Computed values

[revPBE] TaVO4 (Cmmm), magnetic ordering: ferromagnetic (remark: doubtful: it includes the strain energy of another functional's geometry): formation enthalpy = -2.44 eV/atom
[PBEsol] InGa5P3As3 (Pm), uniaxial strain ε = -3% along [100]: maximum first-shell Ga–neighbour separation r_max = 2.457 angstrom, average lateral strain = 0.740 %
[PBEsol] SnNBr, nanosheet: IP = 6.28 eV
[r2SCAN] Bi2RuVO6 (P4/mmm), external pressure of 12 GPa (remark: doubtful): V/N = 11.4 Å³/atom
[PBEsol] PdS2 (P-3m1) (remark: doubtful: it includes the strain energy of another functional's geometry): formation enthalpy = -0.32 eV/atom; vs measured: PdS2 (Pbca): formation enthalpy = -19.4 kcal/mol (298 K)
[PET-OMat-S (machine-learned potential)] Sc5Al3N8 (Pm), -1.6% biaxial strain in the (001) plane: ΔE vs. the undeformed cell = 8.589 meV atom⁻¹, ⟨σ∥⟩ (tension positive) = -8.522 GPa
[PBEsol] InNbC2 (P63mc), +2.4% biaxial strain in the (11-20) plane, other dimensions held: ⟨σ∥⟩ (tension positive) = 6.837 GPa
[r2SCAN] MgB2Cl8 (P-3m1): calculated minimum direct band gap = 4.086 eV
[PBEsol] TiNbCo6 (P-6m2), +1.5% shear strain between [0001] and [1-100]: net spin moment = 0.00 μB/atom
[PBE] InGaN2 (P3m1), uniaxial strain ε = -2.4% along [1-100]: ΔE vs. the undeformed cell = 4.767 meV atom⁻¹, uniaxial tensile stress (negative in compression) = -4.442 GPa
[PBE] PtPdSi (P63/mmc) (remark: doubtful): c = 5.796 angstrom
[revPBE+D3(BJ)] SnS2, nanosheet: CBM depth below vacuum = 4.26 eV
[MACE-MPA-0 (machine-learned potential)] Mn3Ni3SbP2 (P-6), -1.2% biaxial strain in the (0001) plane: V/N = 12.7 Å³/atom
[PBE] TaNb3N4 (Pmm2), under biaxial strain of -3% in the (001) plane: lattice parameter along the a axis = 2.890 angstrom, length of lattice vector b = 5.413 angstrom, c = 5.264 angstrom, mass density = 10.40 g/cc, mean NN distance = 2.172 angstrom, minimum distance from Nb to its nearest neighbors = 2.170 angstrom
[PBEsol] PbSnSe2 (R-3m): V/N = 27.4 Å³/atom
[AM05] Li2TaNbO6 (R3): calculated energy band gap = 3.50 eV
[r2SCAN] Sn4S5Se3 (R3m): V/N = 25.0 Å³/atom
[PBEsol] MgCdSn2O6 (Pmn21), under biaxial strain of -1.5% in the (001) plane (remark: doubtful): harmonic mean of the directional hole effective masses = 2.402 m_0
[WC] HfZrO4 (Cmmm), +1.6% uniaxial strain along [001], other dimensions held: calculated energy band gap = 3.61 eV
[MACE-MPA-0 (machine-learned potential)] KScZr2O6 (P4/mmm): V/N = 14.1 Å³/atom
[SevenNet-0 (machine-learned potential)] MoWO5 (Amm2): bulk modulus B0 = 162 GPa
[LDA] HfSSe (R3m) (remark: doubtful: it includes the strain energy of another functional's geometry): formation enthalpy = -1.32 eV/atom
[SevenNet-l3i5 (machine-learned potential)] Ge3Si5 (Amm2): lowest zone-centre optic mode frequency (negative when imaginary) = 92.09 cm⁻¹
[PBE] Fe3PbSn (R-3m), [0001], [1-100] shear strain component = +3.6%: net spin moment = 1.28 μB/atom